First-principles data

When the (110) surface of Ag4Cu (P4/mmm) (8.1 Å film) is calculated with LDA, the work function φ is 4.77 eV.

When Hg substituting for In in InGaZnO4 (R3m) (1 in 4) is calculated with r²SCAN, the substitutional energy is 5.05 eV.

When substitutional As on the Ge site (next to 4 Ir and 2 Pt) in Ir$_{3}$PtGe$_{4}$ (Pm) (on 1 of 16 sublattice sites) is calculated with r²SCAN+SOC, the electronic density of states near the Fermi level (within about 0.4 eV) is 0.309 states/eV per atom.

When Ti$_{2}$TaMoC$_{3}$ (P-1) is calculated with MS-PBEl, the electronic density of states near the Fermi level (within about 0.4 eV) is 0.415 states/eV per atom.

We ran SevenNet-0 (machine-learned potential) on Hf$_{2}$Ta$_{6}$Si$_{3}$Ge (C2) and found that its average volume per atom is 17.0 Å3/atom.

When Cu$_{3}$VSSe$_{3}$ (R3m) is calculated with SCAN, the electron effective mass is 1.62 m_0.

We ran GGA-PBEsol on Ru$_{5}$AuGa$_{6}$ (Immm) (remark: without LO-TO splitting) and found that its top zone-centre optical mode is 252 cm^-1.

When the TiCu$_{2}$ (10-10) surface (P6$_{3}$/mmc) (8.3 Å thick film) is calculated with GGA-PBEsol, the magnetic moment is 0.37 Bohr magnetons per atom.

We ran MACE-MPA-0 (machine-learned potential) on Ag2Al2SSe3 (C2) and found that its bulk elastic modulus is 52 GPa.

We ran BEEF-vdW on La6AsP2Te3 (P-1) and found that its electronic density of states near the Fermi level (within about 0.4 eV) is 0.497 states/eV per atom.

We ran GGA-PBEsol on ordered InTe$_{0.5}$Se$_{0.5}$ (R-3m) and found that its electronic density of states near the Fermi level (within about 0.4 eV) is 0.447 states/eV per atom.

When a neutral C interstitial in La5Pb3Se (P63/mcm) (36-atom cell, from the pure elements) is calculated with HSE06 (remark: doubtful: it includes the strain energy of another functional's geometry), the formation energy is 1.60 eV.